When the hydrogen-silicon pair (H_i–Si_N) in beta-silicon nitride (nitrogen site having 3 silicon neighbours, mean distance 1.74 Å, excess of spin-up over spin-down worth 0 μB at charge 0 and 1 μB at charge -1) is calculated with HISS (remark: one charge is never the lowest (negative U); one vibration describes it poorly; such values missed their lab check), the S (q = 0, from the q = -1 geometry) is 38, the ħω_eff, charge state q = 0, along the 0/-1 configuration coordinate is 45 meV, the S (q = -1, from the q = 0 geometry) is 21, the ħω_eff, charge state q = -1, along the 0/-1 configuration coordinate is 44 meV and the emission linewidth at 0 K for hole capture by the -1 charge state is 0.63 eV.
We ran DFT (r2SCAN) on hydrogen in an interstitial position in rhombohedral lanthanum aluminate (total magnetic moment 1 μB for q = 0 and 0 μB for q = -1) (remark: one charge is never the lowest (negative U); one vibration describes it poorly; such values missed their lab check) and found that its S (q = 0, from the q = -1 geometry) is 28, its ħω_eff, charge state q = 0, along the 0/-1 configuration coordinate is 40 meV, its S (q = -1, from the q = 0 geometry) is 36, its ħω_eff, charge state q = -1, along the 0/-1 configuration coordinate is 51 meV and its emission linewidth at 0 K for hole capture by the -1 charge state is 0.46 eV.
We ran HISS on the fluorine-scandium pair (F_i–Sc_Ga) in gallium nitride (GaN) (total magnetic moment 0 μB for q = +1 and 1 μB for q = 0) (remark: the same atoms are lower as another defect; a lower electronic state was found; one charge is never the lowest (negative U); one vibration describes it poorly; from an extrapolated curve; such values missed their lab check) and found that its S (q = 0, from the q = +1 geometry) is 120.
When Zr on Si's site next to interstitial Li in alpha-quartz SiO2 in P3221 (net spin 1 μB at charge 0 and 0 μB at charge -1) is calculated with DFT (r2SCAN) (remark: one vibration describes it poorly; such values missed their lab check), the S (q = 0, from the q = -1 geometry) is 55, the ħω_eff, charge state q = 0, along the 0/-1 configuration coordinate is 58 meV, the ħω_eff, charge state q = -1, along the 0/-1 configuration coordinate is 39 meV and the emission linewidth at 0 K for hole capture by the -1 charge state is 0.53 eV.
When As on Ge's site next to Bi on Ge's site in diamond-cubic Ge in Fd-3m (net spin 1 μB at charge +1 and 0 μB at charge 0) is calculated with hybrid DFT (HSE06) (remark: one charge is never the lowest (negative U); it has rearranged away from the named sites; one vibration describes it poorly; from an extrapolated curve; such values missed their lab check), the S (q = +1, from the q = 0 geometry) is 57 and the S (q = 0, from the q = +1 geometry) is 53.
We ran DD-r2SCAN on the oxygen self-interstitial in beta-gallium oxide in C2/m, no. 12 (μ_tot(q = 0) = 0 μB, μ_tot(q = -1) = 1 μB, q = 0 in a metastable atomic configuration) (remark: a lower electronic state was found; one charge is never the lowest (negative U); one vibration describes it poorly; such values missed their lab check) and found that its S (q = 0, from the q = -1 geometry) is 84, its ħω_eff, charge state q = 0, along the 0/-1 configuration coordinate is 34 meV and its ħω_eff, charge state q = -1, along the 0/-1 configuration coordinate is 36 meV.
We ran HISS on C on Al's site in wurtzite AlN in P63mc (net spin 0 μB at charge +1 and 1 μB at charge 0) (remark: one vibration describes it poorly; such values missed their lab check) and found that its S (q = +1, from the q = 0 geometry) is 17, its ħω_eff, charge state q = +1, along the +1/0 configuration coordinate is 80 meV, its ħω_eff, charge state q = 0, along the +1/0 configuration coordinate is 42 meV and its emission linewidth at 0 K for hole capture by the 0 charge state is 0.45 eV.
When the vacancy-fluorine pair (V_C–F_C) in 4H-silicon carbide in P63mc, no. 186 (C_k–C_k site pair, M(q = 0) = 1 μ_B, M(q = -1) = 0 μ_B) is calculated with DD-r2SCAN (remark: one vibration describes it poorly; such values missed their lab check), the S (q = 0, from the q = -1 geometry) is 20, the ħω_eff, charge state q = 0, along the 0/-1 configuration coordinate is 32 meV, the S (q = -1, from the q = 0 geometry) is 19 and the ħω_eff, charge state q = -1, along the 0/-1 configuration coordinate is 29 meV.